Relaxed structures from a DFT study of Ga on As's site at the Ga core of the Lomer edge dislocation in GaAs (F-43m)

They can include metastable forms and reference structures, such as a clean host or a free molecule. Learned potentials proposed many of the starting structures, and made any amorphous part.

The defect in the dipole's cell (As279Ga281, charge +2), relaxed in r2SCAN:
560
Lattice="19.9079 -20.1493 -2.0116 19.9108 20.1493 1.9971 0 0 16.0337" pbc="T T T"
Ga 19.937 -18.012 -0.007
As 22.049 -16.581 -0.011
As 18.068 -16.51 -0.007
Ga 20.442 -12.256 -0.009
Ga 24.441 -12.296 -0.015
Ga 16.54 -12.133 -0.006
Ga 12.63 -11.974 -0.004
As 26.513 -10.89 -0.014
As 18.535 -10.757 -0.008
As 22.46 -10.827 -0.013
As 10.614 -10.668 -0.002
As 14.631 -10.664 -0.005
Ga 8.613 -6.681 0.003
Ga 12.588 -6.646 -0.003
Ga 16.507 -6.568 -0.006
Ga 20.38 -6.486 -0.01
Ga 24.384 -6.474 -0.012
Ga 28.467 -6.38 -0.013
Ga 32.57 -6.38 -0.013
As 10.578 -5.334 -0.007
As 6.713 -5.225 0.006
As 14.51 -5.22 -0.005
As 18.366 -5.045 -0.008
As 22.326 -5.033 -0.01
As 26.359 -4.978 -0.012
As 34.676 -4.98 -0.012
As 30.518 -4.856 -0.013
Ga 9.702 -1.28 -0.036
Ga 12.104 -1.262 -0.003
Ga 1.463 -0.773 0.002
Ga 15.765 -0.831 -0.009
Ga 19.731 -0.75 -0.009
Ga 23.746 -0.701 -0.01
Ga 37.284 -0.707 -0.012
Ga 27.826 -0.62 -0.011
Ga 33.214 -0.621 -0.012
Ga 5.343 -1.01 0.065
Ga 7.54 -0.009 0.494
As 19.533 -19.406 1.999
Ga 22.259 -15.154 1.99
Ga 18.286 -15.093 1.997
As 24.364 -13.774 1.972
As 20.332 -13.681 1.993
As 16.473 -13.511 1.998
Ga 18.535 -9.365 1.996
Ga 22.463 -9.378 1.991
Ga 26.502 -9.396 1.99
Ga 30.523 -9.399 1.991
Ga 10.613 -9.328 2.001
Ga 14.619 -9.316 1.998
As 8.601 -8.015 2.006
As 12.609 -7.993 1.996
As 16.581 -7.934 1.998
As 20.478 -7.91 1.994
As 24.467 -7.936 1.992
As 28.51 -7.879 1.991
Ga 10.58 -3.956 1.955
Ga 6.787 -3.856 1.998
Ga 14.418 -3.877 2.009
Ga 18.182 -3.637 1.997
Ga 22.144 -3.603 1.995
Ga 26.226 -3.523 1.993
Ga 34.803 -3.526 1.993
Ga 30.516 -3.362 1.992
As 12.463 -2.517 2.038
As 8.694 -2.37 1.974
As 16.13 -2.217 2.001
As 20.063 -2.153 1.997
As 24.067 -2.12 1.995
As 36.957 -2.123 1.993
As 28.224 -2.023 1.994
As 32.809 -2.023 1.992
Ga 8.393 1.941 1.98
Ga 13.115 1.927 2.015
Ga 4.04 2.055 1.991
Ga 17.213 2.1 1.999
Ga 21.21 2.145 1.996
Ga 25.138 2.206 1.996
Ga 35.915 2.206 1.991
Ga 28.794 2.686 1.994
Ga 32.259 2.685 1.994
As 10.703 3.151 2
As 6.297 3.372 1.953
As 15.031 3.484 2.002
As 19.119 3.591 1.998
As 23.079 3.641 1.997
As 26.773 3.938 1.996
As 34.28 3.939 1.993
As 30.527 4.283 1.994
Ga 8.608 7.73 2.001
Ga 12.64 7.732 2
Ga 16.711 7.865 1.999
Ga 20.704 7.901 1.998
Ga 24.596 8.009 1.997
Ga 28.51 8.173 1.996
As 10.62 9.246 1.998
As 14.633 9.267 1.998
As 18.686 9.332 1.999
As 22.61 9.399 1.998
As 26.502 9.474 1.997
Ga 20.735 13.646 1.999
Ga 24.618 13.582 1.999
Ga 16.742 13.671 1.999
As 18.796 15.108 1.999
As 22.739 15.079 2.002
As 4.965 -2.326 2.078
Ga 19.935 -18.005 4.002
As 22.036 -16.572 3.998
As 18.064 -16.507 4.002
Ga 20.442 -12.258 3.997
Ga 24.445 -12.306 3.984
Ga 16.54 -12.132 4.002
Ga 12.629 -11.973 4.004
As 26.512 -10.892 3.991
As 18.535 -10.757 4
As 22.463 -10.834 3.99
As 10.614 -10.665 4.006
As 14.631 -10.663 4.001
Ga 8.623 -6.668 4.003
Ga 12.569 -6.628 3.981
Ga 16.508 -6.571 4.004
Ga 20.38 -6.488 4
Ga 24.383 -6.475 3.996
Ga 28.466 -6.381 3.995
Ga 32.57 -6.381 3.996
As 10.571 -5.299 3.975
As 6.724 -5.211 4.008
As 14.511 -5.226 4.01
As 18.366 -5.046 4.002
As 22.325 -5.034 3.999
As 26.358 -4.979 3.997
As 34.677 -4.98 3.997
As 30.518 -4.857 3.996
Ga 9.401 -1.195 4.039
Ga 11.84 -1.21 4.021
Ga 5.483 -0.865 4.015
Ga 1.501 -0.761 4.008
Ga 15.708 -0.824 4.005
Ga 19.712 -0.747 4.001
Ga 23.739 -0.701 3.999
Ga 37.3 -0.704 3.996
Ga 27.824 -0.62 3.998
Ga 33.219 -0.621 3.997
As 7.71 0.53 3.962
As 13.506 0.532 4.007
As 3.647 0.683 4.008
As 17.574 0.697 4.001
As 21.599 0.745 4.001
As 25.629 0.819 4.001
As 35.416 0.821 3.996
As 29.282 1.348 3.999
As 31.767 1.35 3.998
Ga 10.641 4.67 4.019
Ga 6.431 4.87 3.978
Ga 14.849 4.922 4.008
Ga 18.896 5.012 4.003
Ga 22.858 5.055 4.002
Ga 26.682 5.309 4
Ga 34.371 5.311 3.997
Ga 30.527 5.581 3.998
As 8.589 6.207 3.994
As 12.671 6.227 4.004
As 16.806 6.417 4.004
As 20.822 6.481 4.003
As 24.669 6.635 4.002
As 28.518 6.842 4
As 32.535 6.843 3.998
Ga 14.634 10.755 4.003
Ga 18.673 10.771 4.005
Ga 22.603 10.789 4.004
Ga 26.508 10.816 4.002
As 16.667 12.214 4.004
As 20.652 12.235 4.008
As 24.558 12.219 4.004
As 12.624 12.272 4.003
Ga 22.862 16.429 4.046
Ga 18.963 16.536 4.006
As 21.037 17.977 4.009
As 19.54 -19.405 6.007
Ga 18.281 -15.09 6.007
Ga 22.251 -15.149 6.002
As 24.345 -13.751 5.997
As 20.326 -13.678 6.003
As 16.469 -13.506 6.009
Ga 18.535 -9.367 6.005
Ga 22.467 -9.387 5.999
Ga 26.501 -9.399 5.997
Ga 30.521 -9.401 5.996
Ga 10.615 -9.321 6.008
Ga 14.611 -9.308 5.998
As 8.606 -8.004 6.01
As 12.605 -7.979 5.991
As 16.582 -7.935 6.007
As 20.482 -7.915 6.002
As 24.467 -7.938 6
As 28.509 -7.881 5.998
Ga 10.606 -4.011 6.012
Ga 6.835 -3.859 6.019
Ga 14.397 -3.856 6.006
Ga 18.178 -3.632 6.004
Ga 22.143 -3.602 6.003
Ga 26.226 -3.522 6.001
Ga 34.814 -3.524 6
Ga 30.519 -3.363 6
As 8.779 -2.498 6.014
As 12.441 -2.509 6.01
As 5.098 -2.229 6.034
As 16.126 -2.216 6.006
As 20.061 -2.152 6.004
As 24.066 -2.12 6.003
As 36.975 -2.121 6
As 28.225 -2.023 6.002
As 32.817 -2.023 6.001
Ga 8.195 1.943 5.996
Ga 13.071 1.919 6.006
Ga 4.04 2.089 6.009
Ga 17.196 2.1 6.005
Ga 21.203 2.146 6.005
Ga 25.135 2.207 6.005
Ga 35.914 2.208 6
Ga 28.793 2.686 6.003
Ga 32.258 2.686 6.002
As 10.627 3.112 5.996
As 6.234 3.458 5.997
As 15.006 3.472 6.005
As 19.109 3.587 6.005
As 23.075 3.64 6.006
As 26.772 3.938 6.004
As 34.279 3.939 6.002
As 30.525 4.284 6.003
Ga 8.601 7.721 6.001
Ga 12.639 7.73 6.007
Ga 16.711 7.867 6.008
Ga 20.705 7.902 6.008
Ga 24.597 8.01 6.006
Ga 28.512 8.175 6.004
As 10.616 9.241 6.003
As 14.632 9.267 6.007
As 18.686 9.332 6.01
As 22.612 9.399 6.008
As 26.504 9.476 6.007
Ga 20.727 13.635 6.026
Ga 24.632 13.59 6.004
Ga 16.743 13.673 6.009
As 18.798 15.109 6.011
As 22.733 15.06 6.049
Ga 19.936 -18.006 8.011
As 22.037 -16.571 8.009
As 18.065 -16.507 8.01
Ga 20.441 -12.259 8.01
Ga 24.443 -12.302 8.007
Ga 16.532 -12.124 8.011
Ga 12.629 -11.968 8.013
As 26.511 -10.89 8.003
As 18.534 -10.759 8.01
As 22.461 -10.832 8.01
As 10.615 -10.658 8.015
As 14.623 -10.649 8.011
Ga 8.63 -6.669 8.018
Ga 12.595 -6.66 8.013
Ga 16.506 -6.563 8.008
Ga 20.382 -6.488 8.005
Ga 24.385 -6.476 8.004
Ga 28.468 -6.381 8.003
Ga 32.574 -6.38 8.002
As 10.607 -5.349 8.012
As 6.725 -5.217 8.023
As 14.508 -5.22 8.008
As 18.368 -5.046 8.006
As 22.327 -5.034 8.006
As 26.359 -4.979 8.004
As 34.683 -4.979 8.004
As 30.521 -4.857 8.004
Ga 9.41 -1.215 8.01
Ga 11.843 -1.225 8.011
Ga 5.536 -0.822 8.025
Ga 15.701 -0.821 8.006
Ga 1.518 -0.748 8.017
Ga 19.709 -0.747 8.008
Ga 23.738 -0.701 8.007
Ga 37.307 -0.702 8.004
Ga 27.824 -0.62 8.006
Ga 33.222 -0.62 8.005
As 7.747 0.531 7.997
As 13.497 0.532 8.004
As 3.663 0.69 8.015
As 17.571 0.696 8.007
As 21.597 0.745 8.008
As 25.629 0.818 8.008
As 35.42 0.82 8.004
As 29.283 1.347 8.007
As 31.768 1.349 8.006
Ga 10.622 4.649 7.997
Ga 6.408 4.915 8.004
Ga 14.839 4.916 8.006
Ga 18.893 5.011 8.009
Ga 22.857 5.056 8.01
Ga 26.683 5.31 8.009
Ga 34.369 5.313 8.006
Ga 30.526 5.583 8.007
As 8.584 6.213 8.005
As 12.657 6.216 8.004
As 16.8 6.411 8.009
As 20.82 6.48 8.011
As 24.669 6.636 8.011
As 28.518 6.845 8.009
As 32.534 6.847 8.007
Ga 14.636 10.757 8.01
Ga 18.673 10.769 8.018
Ga 22.611 10.792 8.011
Ga 26.515 10.822 8.009
As 16.67 12.215 8.013
As 20.653 12.229 8.028
As 24.566 12.224 8.011
As 12.624 12.271 8.01
Ga 18.987 16.543 8.012
Ga 22.95 16.508 8.023
As 21.071 17.993 8.014
As 19.535 -19.405 10.016
Ga 22.257 -15.157 10.018
Ga 18.284 -15.09 10.014
As 24.356 -13.763 10.023
As 20.332 -13.681 10.016
As 16.471 -13.506 10.014
Ga 18.535 -9.365 10.012
Ga 22.463 -9.379 10.011
Ga 26.503 -9.396 10.007
Ga 30.524 -9.399 10.004
Ga 10.614 -9.321 10.023
Ga 14.614 -9.31 10.024
As 8.605 -8.003 10.026
As 12.607 -7.982 10.031
As 16.582 -7.935 10.01
As 20.479 -7.91 10.011
As 24.468 -7.936 10.009
As 28.511 -7.879 10.007
Ga 10.609 -4.011 10.013
Ga 6.84 -3.855 10.026
Ga 14.403 -3.86 10.01
Ga 18.182 -3.635 10.009
Ga 22.145 -3.603 10.01
Ga 26.227 -3.523 10.009
Ga 34.815 -3.524 10.008
Ga 30.52 -3.363 10.008
As 8.784 -2.49 10.011
As 12.448 -2.514 10.009
As 5.107 -2.22 10.029
As 16.131 -2.22 10.005
As 20.063 -2.153 10.011
As 24.068 -2.12 10.011
As 36.977 -2.121 10.008
As 28.226 -2.024 10.01
As 32.818 -2.023 10.008
Ga 8.205 1.944 9.988
Ga 13.077 1.921 9.999
Ga 4.043 2.094 10.014
Ga 17.2 2.099 10.009
Ga 21.204 2.145 10.012
Ga 25.136 2.207 10.012
Ga 35.915 2.208 10.008
Ga 28.794 2.685 10.011
Ga 32.258 2.686 10.01
As 10.633 3.119 10.002
As 6.24 3.46 10.011
As 15.01 3.473 10.008
As 19.111 3.587 10.012
As 23.076 3.639 10.013
As 26.773 3.937 10.012
As 34.279 3.94 10.009
As 30.526 4.284 10.011
Ga 8.6 7.727 10.005
Ga 12.639 7.732 10.001
Ga 16.71 7.863 10.012
Ga 20.708 7.903 10.014
Ga 24.602 8.013 10.014
Ga 28.514 8.179 10.013
As 10.617 9.242 10.012
As 14.633 9.266 10.011
As 18.685 9.326 10.017
As 22.616 9.402 10.016
As 26.508 9.482 10.015
Ga 24.639 13.588 10.018
Ga 16.751 13.675 10.016
Ga 20.756 13.664 10.02
As 18.809 15.115 10.016
As 22.773 15.102 10.025
Ga 19.937 -18.012 12.023
As 22.052 -16.582 12.025
As 18.069 -16.508 12.018
Ga 20.442 -12.255 12.018
Ga 24.442 -12.295 12.019
Ga 16.54 -12.132 12.02
Ga 12.63 -11.973 12.022
As 26.514 -10.889 12.012
As 18.534 -10.756 12.018
As 22.461 -10.827 12.015
As 10.615 -10.665 12.024
As 14.631 -10.663 12.023
Ga 8.626 -6.665 12.033
Ga 12.578 -6.633 12.04
Ga 16.512 -6.572 12.014
Ga 20.382 -6.486 12.015
Ga 24.386 -6.475 12.013
Ga 28.468 -6.38 12.012
Ga 32.572 -6.38 12.011
As 10.58 -5.305 12.044
As 6.729 -5.203 12.038
As 14.517 -5.228 12.009
As 18.368 -5.045 12.014
As 22.328 -5.034 12.014
As 26.36 -4.979 12.013
As 34.68 -4.98 12.011
As 30.52 -4.857 12.012
Ga 9.443 -1.203 11.991
Ga 11.873 -1.224 12.005
Ga 1.5 -0.763 12.027
Ga 15.724 -0.833 12.008
Ga 19.717 -0.749 12.015
Ga 23.742 -0.702 12.015
Ga 37.301 -0.704 12.013
Ga 27.825 -0.62 12.014
Ga 33.22 -0.621 12.013
As 7.754 0.523 12.018
As 13.524 0.526 11.993
As 3.647 0.686 12.017
As 17.581 0.696 12.013
As 21.602 0.745 12.015
As 25.631 0.818 12.016
As 35.418 0.821 12.011
As 29.284 1.348 12.015
As 31.768 1.35 12.014
Ga 10.645 4.695 11.964
Ga 6.423 4.895 12.018
Ga 14.851 4.919 12.005
Ga 18.898 5.011 12.014
Ga 22.86 5.055 12.017
Ga 26.685 5.31 12.016
Ga 34.371 5.312 12.013
Ga 30.528 5.583 12.015
As 8.588 6.22 12.015
As 12.677 6.234 12.009
As 16.807 6.415 12.016
As 20.823 6.48 12.017
As 24.671 6.636 12.017
As 28.519 6.845 12.016
As 32.535 6.846 12.014
Ga 14.636 10.756 12.016
Ga 18.676 10.772 12.017
Ga 22.612 10.793 12.022
Ga 26.515 10.823 12.022
As 16.67 12.214 12.018
As 20.658 12.235 12.016
As 24.567 12.226 12.025
As 12.626 12.272 12.018
Ga 18.989 16.543 12.019
Ga 22.957 16.513 12.025
As 21.074 17.993 12.016
Ga 5.485 -0.855 12.054
Ga 8.378 2.181 13.709
As 19.509 -19.409 14.025
Ga 22.26 -15.152 14.024
Ga 18.287 -15.093 14.023
As 24.359 -13.761 14.018
As 20.332 -13.68 14.021
As 16.474 -13.511 14.024
Ga 18.535 -9.364 14.022
Ga 22.463 -9.377 14.018
Ga 26.504 -9.396 14.017
Ga 30.524 -9.398 14.016
Ga 10.612 -9.327 14.029
Ga 14.619 -9.316 14.026
As 8.601 -8.013 14.03
As 12.609 -7.992 14.03
As 16.581 -7.933 14.023
As 20.478 -7.909 14.02
As 24.468 -7.936 14.017
As 28.511 -7.878 14.016
Ga 14.428 -3.88 14.012
Ga 18.188 -3.637 14.019
Ga 22.147 -3.604 14.019
Ga 26.228 -3.523 14.017
Ga 34.807 -3.526 14.016
Ga 30.518 -3.363 14.017
As 12.474 -2.528 13.994
As 8.72 -2.38 14.036
As 5.025 -2.28 14.031
As 16.138 -2.219 14.016
As 20.068 -2.153 14.019
As 24.07 -2.12 14.019
As 36.963 -2.124 14.016
As 28.226 -2.023 14.018
As 32.812 -2.024 14.016
Ga 13.153 1.898 13.991
Ga 4.024 2.032 14.043
Ga 17.218 2.097 14.016
Ga 21.212 2.144 14.02
Ga 25.139 2.206 14.021
Ga 35.916 2.207 14.016
Ga 28.795 2.686 14.019
Ga 32.26 2.686 14.018
As 10.713 3.18 13.998
As 15.036 3.488 14.016
As 19.121 3.591 14.02
As 23.081 3.641 14.021
As 26.774 3.938 14.019
As 34.281 3.94 14.017
As 30.528 4.284 14.018
Ga 8.607 7.73 14.02
Ga 12.64 7.735 14.019
Ga 16.712 7.865 14.021
Ga 20.705 7.9 14.022
Ga 24.598 8.009 14.022
Ga 28.512 8.175 14.021
As 10.62 9.246 14.021
As 14.634 9.267 14.021
As 18.687 9.331 14.022
As 22.612 9.398 14.022
As 26.504 9.475 14.022
Ga 20.741 13.649 14.018
Ga 24.637 13.595 14.032
Ga 16.746 13.672 14.022
As 18.802 15.111 14.021
As 22.751 15.083 14.012
Ga 10.582 -3.962 14.059
Ga 6.815 -3.851 14.055
As 6.266 3.413 14.069
As 3.597 0.641 16.043
As 13.601 0.582 16.029
As 17.609 0.704 16.025
As 21.612 0.746 16.025
As 25.634 0.819 16.025
As 35.407 0.822 16.02
As 29.282 1.349 16.023
As 31.766 1.35 16.022
Ga 10.637 4.69 16.035
Ga 6.429 4.905 16.049
Ga 14.85 4.918 16.028
Ga 18.897 5.01 16.026
Ga 22.858 5.054 16.026
Ga 26.683 5.309 16.025
Ga 34.372 5.31 16.022
Ga 30.528 5.581 16.023
As 8.59 6.223 16.028
As 12.674 6.229 16.023
As 16.807 6.415 16.026
As 20.822 6.48 16.027
As 24.669 6.635 16.026
As 28.518 6.842 16.025
As 32.536 6.843 16.023
Ga 14.635 10.756 16.027
Ga 18.674 10.771 16.027
Ga 22.604 10.789 16.027
Ga 26.509 10.816 16.027
As 16.668 12.214 16.027
As 20.653 12.235 16.025
As 24.559 12.219 16.028
As 12.625 12.272 16.027
Ga 18.97 16.535 16.027
Ga 22.902 16.468 16.016
As 21.046 17.98 16.025
